compound & symmetry & system & method & remark & result \\
\hline
amorphous In-Zn oxide (In:Zn = 1:5) & - & O atom (bonded to 4 Zn; 2.91 Å from the defect) at an O vacancy holding one H (charge +1; as H on metal; the missing O was bonded to 2 In and 2 Zn; nearest metals Zn at 2.0 Å, In at 2.2 Å, Zn at 2.3 Å, In at 2.4 Å and In at 2.8 Å) & DFT (r2SCAN) & such values missed their lab check; a learned potential made the glass & ¹⁷O quadrupolar coupling constant C_Q 3.84 MHz; η (EFG) 0.55 \\
HfSiO4 & I41/amd & Bi on Hf's site, charge 0, spin 1/2, about D2d symmetry, nucleus: Hf with 8 O at 2.10 to 2.29 Å, 3.65 Å from the atom with the most spin, mean of 4 alike & hybrid DFT (HSE06) & - & integrated spin magnetization in the atom's Voronoi volume -0.003 electrons; N_d↑ − N_d↓ in the atom's PAW sphere -0.003 electrons \\
near-interfacial interstitial C in a stack of nitrided SiO2 on the polar faces of 4H-SiC & - & 2.2 Å into the amorphous SiO2 from interface 2, the C face, (000-1), of 4H-SiC against nitrided SiO2, bonded to 1 O + 1 Si at charge +2, bonded to 1 O + 2 Si at charge -2 & hybrid DFT (HSE06) & one site in one model; its rebonding leaves an atom further out short of a bond; the defect moves or rebonds away from this site & total spin magnetization in charge state -2 0.00 μB; shortest bond length of the C atom, to O, charge state -2 1.454 Å; IAO charge on the carbon atom (q = -2) -0.77 e \\
rutile GeO2, clean (110) surface & - & ordered monolayer of the amine C6H7N (R-NH2 → RNH2*, R = phenyl) & rev-vdW-DF2 & not checked against measurements; sensitive to the slab's thickness; a small difference, which magnifies errors; at one density or more, not every molecule is bonded to the surface & reaction energy per additional molecule as coverage goes from 2.80 to 3.74 nm⁻² (negative if favourable) -0.7 eV; reaction energy per additional molecule as coverage goes from 3.74 to 4.20 nm⁻² (negative if favourable) -0.5 eV \\